Simulation summary

Al<sub>3</sub>GaP<sub>4</sub> (space group P-43m) was studied in PET-OMat-S (machine-learned potential), where its volume equals 20.9 Å³/atom.
KCuH3 (space group I4/mcm) (+2.4% uniaxial strain along [110]) was studied in PBE+D3(BJ), where its volume equals 11.2 Å³/atom.
Within MACE-MPA-0 (machine-learned potential), AlSc<sub>2</sub>InN<sub>4</sub> (space group I4/mmm) is found to have a volume of 11.2 Å³/atom.
LiCu4PAs2 (space group P4/mmm) (at 12 GPa) was studied in GGA-PBEsol, where its volume equals 15.7 Å³/atom.